With hybrid DFT (HSE06), we obtain for monoclinic InAlTe2 (C2/m, no. 12) a wavenumber of the lowest-lying optical phonon at the Brillouin zone centre (negative if imaginary) of -29.15 cm-1.
Calculations on hexagonal AgF (P6_3/mmc, no. 194) ((0001) in-plane biaxial strain of -2.4%) with DFT (r2SCAN) yield a wavenumber of the lowest-lying optical phonon at the Brillouin zone centre (negative if imaginary) of 61.33 cm-1.
Calculations on tetragonal CaRu2GeP (I4mm, no. 107) with PET-OMat-S (machine-learned potential) yield a wavenumber of the lowest-lying optical phonon at the Brillouin zone centre (negative if imaginary) of 145.6 cm-1.
With PET-MAD-S 1.6 (machine-learned potential), we obtain for Y3LiAl3Ge2 (P-62m) a wavenumber of the lowest-lying optical phonon at the Brillouin zone centre (negative if imaginary) of 114.4 cm-1.
Calculations on monoclinic WVN (P2/m, no. 10) with DFT (PBEsol) yield a wavenumber of the lowest-lying optical phonon at the Brillouin zone centre (negative if imaginary) of 114.8 cm-1, an electron-phonon mass enhancement parameter λ of 0.441 and an electron mean free path at 300 K of 3.628 nm.
Calculations on BaAg2Ge3 (P6/mmm) with DFT (PBEsol) yield a wavenumber of the lowest-lying optical phonon at the Brillouin zone centre (negative if imaginary) of -34.69 cm-1.
Calculations on rhombohedral Pb3SnO6 (R-3, no. 148) (P = 6 GPa) with hybrid DFT (HSE06) yield a wavenumber of the lowest-lying optical phonon at the Brillouin zone centre (negative if imaginary) of 46.94 cm-1.
With hybrid DFT (HSE06), we obtain for orthorhombic BaMgSe2 (Cmcm, no. 63) (lattice parameters set to BaMgS2 values) a wavenumber of the lowest-lying optical phonon at the Brillouin zone centre (negative if imaginary) of -49.37 cm-1.
With DFT (r2SCAN), we obtain for rhombohedral Zn2STe (R3m, no. 160) a wavenumber of the lowest-lying optical phonon at the Brillouin zone centre (negative if imaginary) of 36.75 cm-1.
With r2SCAN+D3(BJ), we obtain for trigonal HfPtSe3Te (P3m1, no. 156) ((0001) in-plane biaxial strain of +0.75%) a wavenumber of the lowest-lying optical phonon at the Brillouin zone centre (negative if imaginary) of 21.71 cm-1.
With DFT (PBEsol), we obtain for tetragonal MgSc2SiN4 (I-42m, no. 121) a wavenumber of the lowest-lying optical phonon at the Brillouin zone centre (negative if imaginary) of 247.7 cm-1, a direction-averaged optical dielectric constant of 5.901, a directionally averaged long-wavelength refractive index of 2.429 and a Δn (ne − no) of 0.030.
With DFT (PBEsol), we obtain for monoclinic CaTl2I4 (C2/m, no. 12) (-1.2% uniaxial deformation along [010]) a wavenumber of the lowest-lying optical phonon at the Brillouin zone centre (negative if imaginary) of 23.26 cm-1, a direction-averaged optical dielectric constant of 4.982 and a directionally averaged long-wavelength refractive index of 2.232.
With hybrid DFT (HSE06), we obtain for rhombohedral HgHfF6 (R-3, no. 148) a wavenumber of the lowest-lying optical phonon at the Brillouin zone centre (negative if imaginary) of 15.39 cm-1.
Calculations on orthorhombic CaPd2AsP3 (Imm2, no. 44) with BEEF-vdW yield a wavenumber of the lowest-lying optical phonon at the Brillouin zone centre (negative if imaginary) of 35.96 cm-1.
Calculations on rhombohedral NaScO2 (R-3m, no. 166) (P = 12 GPa) with hybrid DFT (HSE06) yield a wavenumber of the lowest-lying optical phonon at the Brillouin zone centre (negative if imaginary) of -455.2 cm-1.
Calculations on In2Ga2STe3 (P3m1) (-1.5% biaxial strain in the (0001) plane) with r2SCAN+D3(BJ) yield a wavenumber of the lowest-lying optical phonon at the Brillouin zone centre (negative if imaginary) of 16.80 cm-1.
Calculations on orthorhombic Rb2PdOSe (Imm2, no. 44) (under +5.4% shear between [010] and [001]) with DFT (PBEsol) yield a wavenumber of the lowest-lying optical phonon at the Brillouin zone centre (negative if imaginary) of 49.10 cm-1.
Calculations on trigonal Zr2SnS5Se (P3m1, no. 156) with PET-OMAD-S+D3(BJ) (machine-learned potential) yield a wavenumber of the lowest-lying optical phonon at the Brillouin zone centre (negative if imaginary) of 32.62 cm-1.
When MgSiO3 (enstatite, Pbca) at ambient pressure is measured, the thermal conductivity is 4.47 W/(m K) (293 K) and the thermal conductivity is 4.34 W/(m K) (293 K). Calculations on rhombohedral MgSiO3 (R3c, no. 161) (P = 3 GPa) with DFT (PBEsol) yield a wavenumber of the lowest-lying optical phonon at the Brillouin zone centre (negative if imaginary) of 273.4 cm-1, a direction-averaged lattice contribution to the thermal conductivity at 300 K of 22.13 W/m·K, a κph(300 K) perpendicular to the c axis of 22.47 W/m·K, a c-axis component of the lattice thermal conductivity tensor at 300 K of 21.45 W/m·K and an orientation-averaged phonon thermal conductivity at 300 K for isotopically pure material of 22.51 W/m·K.
With DFT (PBEsol), we obtain for orthorhombic Li2CdCl2Br2 (Cmmm, no. 65) (lattice parameters set to Li2MgCl2Br2 values) a wavenumber of the lowest-lying optical phonon at the Brillouin zone centre (negative if imaginary) of 70.92 cm-1, a direction-averaged optical dielectric constant of 3.748 and a directionally averaged long-wavelength refractive index of 1.936.
With DFT (PBEsol), we obtain for tetragonal Co3CuAl2 (P4mm, no. 99) ((001) in-plane biaxial strain of +3%) a wavenumber of the lowest-lying optical phonon at the Brillouin zone centre (negative if imaginary) of 140.3 cm-1.
Calculations on YScSe2 (R3m) with DFT (PBEsol) yield a wavenumber of the lowest-lying optical phonon at the Brillouin zone centre (negative if imaginary) of 146.6 cm-1.
Calculations on rhombohedral In3As2 (R-3m, no. 166) with DFT (r2SCAN) yield a wavenumber of the lowest-lying optical phonon at the Brillouin zone centre (negative if imaginary) of 58.39 cm-1.
With DFT (PBEsol), we obtain for BaSrAgZn (R3m) a wavenumber of the lowest-lying optical phonon at the Brillouin zone centre (negative if imaginary) of 55.68 cm-1, a ρab (phonon-limited, 300 K) of 29.71 μΩ-cm, a c-axis ρe-ph at 300 K of 38.82 μΩ-cm, an electron-phonon mass enhancement parameter λ of 0.332 and an electron mean free path at 300 K of 6.459 nm.